AlMe2(OiPr) adsorbed on amorphous SiO2 with 4.1 OH per nm², coverage 0.69 per nm², reacted: split into AlC4H10O (on O) and CH3 (on Si), 1 Al-C bond opened by RPBE-D3//r2SCAN+rVV10 (remark: the same calculation in r2SCAN+rVV10 missed its lab check; one small patch, and a learned potential made the glass; counts from the monomer, though the vapour can be largely dimers; the surface is metastable, as it has a lower form; other products may be lower) -> reactive adsorption energy from the gas (negative if exothermic) -2.07 eV
a-InGaZnO₄ model prepared by cooling at 3 K/ps, Ga atom (bonded to 5 O; 3.06 Å from the defect) at an O vacancy holding one H (charge -1; as H on metal; the missing O was bonded to 1 In, 1 Ga and 2 Zn; nearest metals Zn at 1.6 Å, Zn at 1.9 Å, Ga at 2.2 Å, In at 2.6 Å and Ga at 3.0 Å) by HSE06 on r2SCAN geometries (remark: such values missed their lab check; a learned potential made the glass; metals trap two of the electrons, and in HSE06 such forms are almost never as stable as charge +1; the sign means little, as η is near 1) -> ⁷¹Ga QCC (C_Q) -8.4 MHz